DFT results

When a Ga atom (bonded to 4 O; 3.41 Å from the defect) at an O vacancy holding two H (charge 0; as two H on metals; the missing O was bonded to 2 In and 2 Zn; nearest metals In at 1.9 Å, In at 2.2 Å, Zn at 2.3 Å, Zn at 2.3 Å and Ga at 3.4 Å) in amorphous InGaZnO4 of low density (5.24 g/cm³) is calculated with r²SCAN (remark: such values missed their lab check; a learned potential made the glass), the ⁷¹Ga NMR quadrupolar coupling parameter C_Q is 23.8 MHz and the electric-field-gradient (EFG) asymmetry η is 0.07.
When HfO2 in the polar orthorhombic Pca2_1 structure with Al replacing 3.12% and Gd replacing 3.12% of the cations, charge-balanced by vacancies on 1.56% of the O sites (stress-free, single Hf30AlGdO63 special quasirandom structure, collective polarization reversal through the Pbcm intermediate with oxygen crossing the cation planes) is calculated with PBEsol (remark: not checked against measurements), the ferroelectric switching barrier is 146.3 meV per formula unit, the energy of the switched state referenced to the as-built state, dopants staying on the same sites is -1.0 meV per formula unit and the c-axis spontaneous polarization, half the polarization change on switching is 69.9 μC/cm2.
When the band of the O-H stretch of weakly hydrogen-bonded OH bonded to Si (one mode per cell) at the reacting site before the step O-H* + RuCp2 → O-Ru(C5H5)* + CpH on α-cristobalite SiO2(101) slab bearing 4.9 single silanols (≡Si-OH) per square nanometer of surface (slab model with a cell area of 1.6 nm²) is calculated with rev-vdW-DF2, the average interatomic distance in the bonds that stretch is 0.981 Å.
We ran ωB97X-D3(BJ) on gas-phase ligand exchange between Zn(CH3)2 and AlCl3 to form Zn(CH3)Cl and Al(CH3)Cl2 and found that its length of the newly formed Zn–Cl bond in the first product is 2.11 Å, its MBO(Zn–Cl) for the new bond in the first product is 1.02, its q_Hirshfeld(Zn) in product 1 is 0.51 e, its length of the newly formed Al–C bond in the second product is 1.93 Å, its Mayer's bond order for the new aluminum-carbon bond in the second-listed product is 1.13 and its Hirshfeld (stockholder) charge on the second product's Al atom is 0.56 e.
We ran r²SCAN+rVV10 on one CO molecule on free-standing graphene with a six-atom hole (one ring) whose 6 rim atoms each carry one H (remark: r2SCAN+rVV10 missed its lab check on the few such cases measured) and found that its ΔE (free gas → permeation TS) is 1.66 eV, its E(physisorbed system) − E(clean surface) − E(free adsorbate) is -0.195 eV and its activation energy for permeation from the physisorbed state is 1.85 eV.
We ran transition-state theory on r²SCAN+rVV10 on one adsorbed Cu atom at a step along the close-packed direction of Cu(100) with an alternating Cu–Sn edge (remark: this method missed its lab check on barriers; the adatom is metastable, as it's lower once it enters or rearranges the surface; the added element's arrangement is assumed; the prefactor is assumed, and may be tenfold off) and found that its exchange rate per path for step descent at 25 °C is 2.7e+08 s⁻¹, its exchange rate per path for step descent at 100 °C is 1.8e+09 s⁻¹, its exchange rate per path for step descent at 250 °C is 1.6e+10 s⁻¹ and its exchange rate per path for step descent at 400 °C is 5.4e+10 s⁻¹.
We ran PBEsol on interstitial K (K_{i}) diffusion in wurtzite AlN (path: the lowest for long-range travel within one plane, charge +1) (remark: depends on the cell's size; not checked against measurements) and found that its E_m is 1.06 eV.
When atomic N adsorbed on fluorinated α-Al2O3(0001), with 15.3 bridging F per nm² (coverage 0.73 per nm²) is calculated with ωB97M-V//r²SCAN+rVV10 (remark: not checked against measurements), the adsorbate binding energy E_b (more negative = stronger binding) is -0.06 eV and the E(adsorbate/surface) − E(surface) − ½E(N2) is 4.95 eV.
We ran HSE06 (relaxed in HSE06) on one added water molecule (whole or as two hydroxyls) in amorphous Ga-Zn oxide (Ga:Zn = 1:1) (at a site beside a void where it rests at charge 0 as two hydroxyls, with O bonded to Zn at 1.96 Å, Zn at 2.02 Å, Zn at 2.14 Å, and O bonded to Zn at 1.95 Å, Zn at 1.99 Å, Zn at 2.35 Å) (remark: a learned potential made the glass; not checked against measurements, and a related check on crystals missed; one site in one model) and found that its energy of the dissociated state (two OH groups) relative to the molecular state is -0.13 eV.
We ran r²SCAN+rVV10 on polar orthorhombic (Pca21) ZrO2 with Gd on 12.5% of the cation sites and Ta on 12.5% of the cation sites (fully relaxed Zr24Gd4Ta4O64 supercell, one special quasi-random structure) and found that its mean q_B(Gd) is 2.21 e, its mean q_B(Zr) is 2.69 e, its mean q_B(Ta) is 3.03 e and its mean q_B(O) is -1.33 e.
We ran PBE0-D3(BJ) on the gas-phase reaction Ir(EtCp)(cod) → Ir(cod) + EtCp (cod: 1,5-cyclooctadiene) (remark: not checked against measurements) and found that its reaction enthalpy at 298 K is 465.8 kJ/mol and its ΔS at 298 K and 1 bar is 222 J/(mol K).
We ran HSE06 ΔSCF on r²SCAN+rVV10 geometries on a surface Zr atom (bonded to 3 O and 4 F; 2.3 Å below the surface's top heavy atom; one of 3 alike) of fluorinated (-111) face of monoclinic-phase ZrO2 carrying 18.0 fluorine atoms per square nanometer (remark: its lab check passed, but had no case like this; the surface is metastable, as it has a lower form; its calibration, in a metal, may not carry over; less sure for a transition metal in a compound) and found that its E_B(Zr 3d5/2) (E_vac = 0, calibrated to one experimental line) is 190.06 eV.
When an F atom (bonded to Si; one of 2 alike) of intact adsorbed SiF2 on bare RuAl(110) (coverage 1.00 per nm²) is calculated with PBEsol ΔSCF on r²SCAN+rVV10 geometries (remark: not checked against measurements), the chemical shift of the fluorine 1s binding energy relative to fluorine bonded to silicon in SiF2 vapour, corrected by adding the work function of the adsorbate-free surface is -3.47 eV.
When the reaction MoCl5 → MoCl4* + Cl* (dissociative adsorption) on pristine Nb(110) surface (1.23 nm² simulation cell) is calculated with rev-vdW-DF2//r²SCAN+rVV10 (remark: not checked against measurements; other bonds change too), the ΔE_rxn from the separated reactants to the product is -9.31 eV.
When gaseous GaH2Br (name: bromodihydridogallium) is calculated with ωB97M-V//ωB97X-D3(BJ) (remark: not checked against measurements), the ionization energy (adiabatic) is 10.08 eV, the vertical electron affinity is 0.22 eV, the adiabatic electron affinity (AEA) is 0.80 eV and the anion VDE is 1.77 eV.
When the product complex of the gas-phase ligand exchange MoO2I2 + AlH3 → MoH(O)2I + AlH2I (singlet) is calculated with ωB97X-D3(BJ), the aluminum–iodine distance for the bond that the reaction forms is 2.72 Å and the Mayer bond order of the new Al–I bond made by the reaction is 0.45.
When the aqueous conversion of [WO2(C2H4O2)(OH)2(H2O)] (distorted octahedral, singlet, ligand bound by 1 carboxyl O, protonated at carboxyl O) to [WO2(C2H3O2)(OH)(H2O)2] (octahedral, singlet, ligand bound by 1 carboxyl O) (balanced by liquid water; ligand, in any protonation state: acetate) is calculated with ωB97M-V/SMD//B3LYP-D4 with no outer waters (remark: not checked against measurements), the standard Gibbs free energy change at 25 °C is 5.0 kJ/mol.
When the etch step *PtBr + *Br → PtBr2(g) (the Pt is an adatom, and takes Br from the terrace) on Pt(111) with 0.9×10¹⁴ Br/cm² on its terrace (in-plane supercell area: 1.07 nm2) is calculated with r²SCAN+rVV10 (remark: its electronic state is in doubt), the r(Pt-Br) at the TS, bond formed is 3.05 Å, the Pt–Br separation at the saddle point (shortest of 3 bonds broken in the reaction) is 2.51 Å, the length of the longest of 3 scissile Pt-Br bonds in the transition-state geometry is 4.33 Å and the lower bound on the magnitude of the transition-state imaginary frequency is 60 1/cm.
When gas-phase negative ion formation via e⁻ + CF3CH2OCF2CHF2 → CHF2CFOCH2CF3 + F⁻ (parent molecule: 1,1,2,2-tetrafluoroethyl 2,2,2-trifluoroethyl ether) is calculated with B2GP-PLYP-D3(BJ)//ωB97X-D3(BJ) (remark: not checked against measurements), the thermochemical reaction threshold ΔE(0 K) is 1.77 eV.
We ran LC-ωPBE-D3(BJ)/SMD//B3LYP-D4 with no outer waters on the aqueous conversion of [Zr(CH3O3S)(OH)3(H2O)2] (distorted octahedral, singlet, ligand bound by 1 sulfuryl O) to [Zr(CH3O3S)(OH)3(H2O)] (trigonal bipyramidal, singlet, ligand bound by 1 sulfuryl O) (balanced by liquid water; ligand, in any protonation state: methanesulfonate) (remark: not checked against measurements) and found that its standard Gibbs free energy change at 25 °C is 18.4 kJ/mol.
We ran r²SCAN+rVV10 on the reaction Si-N + H2S → Si-SH + H-N of one molecule with one Si-N bond in amorphous Si36N22C28H54 (SiCN:H, [H] = 39 at.%) (at one 1.77 Å bond picked for a low transition state, with the attacked Si bonded to 2 N and 2 C, and the leaving N to 1 H and 2 Si at angles of 116° and 118° to the bond, at the transition state) (remark: the glass is a bond-switching model; the highest of 2 saddles; the attacked bond doesn't fully break; a higher saddle may lie on the way) and found that its net charge on the attacked Si by Bader partitioning is 2.80 e, its Bader charge of the leaving nitrogen is -1.73 e, its q_Bader(S of the molecule) is -0.60 e and its net atomic charge of the transferred H from Bader analysis is 0.48 e.
When a pristine Al–O bond near the a-Al2O3/bixbyite In2O3(001) interface (2.0 Å into the amorphous Al2O3 from interface 2, total charge 0, reaction: Al-O + H2 → Al-H + H-O) is calculated with r²SCAN+rVV10 (remark: one path at one site in one model; may include a change elsewhere in the stack; an end point may not be fully relaxed; the path dips below its start; not checked against measurements), the activation energy of the forward reaction is 0.30 eV and the reaction energy ΔE_r (E_FS − E_IS) is -0.27 eV.
When TiO2 (rutile) ((110) film at +2% biaxial strain, space group Ima2, the ideal rutile cell's axes a ≤ b) is calculated with PBEsol (remark: not checked against measurements; functionals disagree on how polar it is; the cell is polar, so this may be a frozen ferroelectric's response; undoped rutile TiO2 comes out much too soft), the ionic polarization calculated from formal charges is 8.4 μC/cm2.
We ran transition-state theory on ωB97M-V//r²SCAN+rVV10 on the reaction [C4H9O3P]H* + MoO2Cl2 → [C4H9O3P]MoO2Cl* + HCl at a full inhibitor layer of butylphosphonic acid (bound by BuPO3H2 + OH* → PC4H10O3* + H2O; 3.4 per nm²) on OH-terminated a-MoO3 (4.1 OH/nm²) as a model for molybdenum native oxide (1.46 nm² surface unit cell, gas-phase pressure of 10 Pa) (remark: not checked against measurements; from a constrained structure, not a true saddle; one patch of a glass that a learned potential made; with estimated vibrations) and found that its Arrhenius activation energy of the reaction from the adsorbed state at 400 °C is 0.54 eV, its log10 of the first-order rate constant for reaction of the adsorbed species, in s⁻¹, at 400 °C is 9.1 and its decadic logarithm of the reaction probability per incident molecule at 400 °C is -3.7.